First-principles data

wurtzite BeO [P63mc], C on Be's site, charge -2, C relaxed off the site, like an interstitial beside a vacancy by DFT-HSE06 => on-site force constant of C along the softest direction 9.7 eV/Å², on-site IFC of C (intermediate axis) 31.8 eV/Å², on-site force constant of C along the stiffest direction 74.2 eV/Å²